Formula & Symmetry & System & Functional & Remark & Isotropic hyperfine interaction with the ²⁹Si nucleus [MHz] & ²⁹Si anisotropic hyperfine parameter b (with A∥ = a + 2b) [MHz] \\
\hline
4H-silicon carbide & P63mc, No. 186 & W(Si) center, 4H polytype, charge +1, spin 1/2, on the quasi-cubic site of Si, about Cs symmetry, nucleus: Si with 4 C at 1.87 to 1.88 Å, 3.14 Å from the atom with the most spin, mean of 2 alike & DD-PBE0 on HSE06 geometries & the isotropic part lacks core polarization & -58.1 & -3.92 \\
alpha-quartz SiO2 & P3221 & Al on Si's site next to C on Si's site, charge +1, spin 1, about C1 symmetry, nucleus: Si with 4 O at 1.59 to 1.68 Å, 4.41 Å from the atom with the most spin & PBEsol on HSE06 geometries & the isotropic part lacks core polarization & 9.31 & 0.17 \\
c-silicon & - & Al(Si)-Fe(i) complex, charge 0, spin 3/2, about Cs symmetry, nucleus: Si with 3 Si at 2.35 to 2.36 Å, 1 Al at 2.49 Å and 1 Fe at 2.68 Å, 2.68 Å from the atom with the most spin & hybrid DFT (HSE06) & the isotropic part lacks core polarization & -10.1 & -1.71 \\
beta-Si3N4 & P63/m & Y on Si's site, charge +1, spin 1, about Cs symmetry, nucleus: Si with 4 N at 1.73 to 1.75 Å, 3.32 Å from the atom with the most spin, mean of 2 alike & PBEsol on HSE06 geometries & the isotropic part lacks core polarization & 2.86 & -0.38 \\